[r²SCAN] monoclinic YScTi₄Co₂ [Pm, #6]: cell length a = 5.974 Å, b = 3.132 Å, length of lattice vector c = 7.758 Å, crystallographic density Dx = 5.159 g/cm^3, mean distance to the closest neighbouring atom = 2.478 Å, angle between the a and c axes of the conventional cell = 100.7 °
[HLE16] monoclinic K₂NaLiPbO₄ [Cm, #8]: me* = 0.79 mₑ
[r²SCAN] trigonal ordered GaP₀.₃₇₅Sb₀.₆₂₅ [P3m1, #156]: cell length a = 4.147 Å, length of lattice vector c = 27.40 Å, crystallographic density Dx = 5.126 g/cm^3, mean distance to the closest neighbouring atom = 2.496 Å
[B3PW91] tetragonal ScGaH₄F₂ [I4/mmm, #139]: calculated band gap = 3.52 eV
[r²SCAN] InAl2Sb3 [Imm2]: cell length a = 4.453 Å, b = 13.36 Å, length of lattice vector c = 6.307 Å, crystallographic density Dx = 4.727 g/cm^3, mean distance to the closest neighbouring atom = 2.697 Å
[GGA-PBEsol] tetragonal Ga₂B₃N₃P₂ [I-4m2, #119]: volume per atom = 10.0 A^3/atom
[SevenNet-0 (machine-learned potential)] cubic CSe₂ [Pa-3, #205] (remark: doubtful: it includes the strain energy of another functional's geometry): E − E(P42/mnm) = -3.93 meV per atom
[PET-OMAD-S (machine-learned potential)] NiCu5 [Cmmm], at 2.5 GPa: volume per atom = 10.9 A^3/atom